DFT results

formula & space group & system & method & result & experimental value \\
\hline
W3MoSe5STe2 & Pm & - & PBE+D3(BJ) & heat of formation -0.5 eV per atom & - \\
2H-SiC & - & - & DFT-LDA & calculated bandgap energy 2.1 eV & band gap 3.3 eV (2H) \\
Ga$_{3}$PAsSb & Cm & (0 1 0) surface plane, 6.1-Å-thick slab & GGA-PBEsol & mean NN distance 2.414 angstrom; separation of the film's two opposite outermost atomic planes 4.779 angstrom; minimum interatomic distance 2.322 angstrom & - \\
rock-salt TiN & Fm$\bar{3}$m & (1 1 0) surface plane, 4.5-Å-thick slab & GGA-PBE & work function Φ 3.3 eV & TiN (Fm-3m): work function 3.74 eV \\
InGaPAs & R3m & (11$\bar{2}$0) surface plane, 6.1-Å-thick slab & PET-OMat-S (machine-learned potential) & surface formation energy 0.5 J m-2 & - \\
GeSi$_{5}$N$_{8}$ & Pm & Bi incorporated on the Si sublattice (site 2 of 5), 1 in every 10 substituted & GGA-PBEsol & cell parameter a 7.788 angstrom; b 3.012 angstrom; average of the 4 shortest interatomic distances from the doping site 2.119 angstrom; ΔV$_{atom}$/V$_{atom}$ 5.127 % & - \\
Cu$_{3}$Sn & P6$_{3}$/mmc & - & GGA-PBE & heat of formation 0.0 eV per atom & Cu3Sn (ε): formation enthalpy -30 kJ/mol \\
α-cristobalite SiO2 & P41212 & - & HSE & calculated bandgap energy 7.4 eV & SiO2 (α-quartz, P3121): band gap 8.9 eV \\
rhombohedral Bi & - & (11$\bar{2}$0) surface plane, 11.3-Å-thick slab & MACE-MPA-0 (machine-learned potential) & surface formation energy 0.3 J m-2 & Bi (phase not stated): mean surface energy 0.55 J/m² (523 K) \\
InGaAl4P4As2 & C2 & neutral Ga interstitial, 48-atom cell, from the pure elements & SevenNet-0+D3(BJ) (machine-learned potential) & energy of formation 1.9 eV & - \\
TaNb3 & - & (110) film, about 12 Å thick & GGA-PBE & DOS within ~0.2 eV of E$_{F}$ 1.323 states/eV per atom & - \\
La9Pd2Pt4 & P1 & - & r²SCAN & heat of formation -0.9 eV per atom & - \\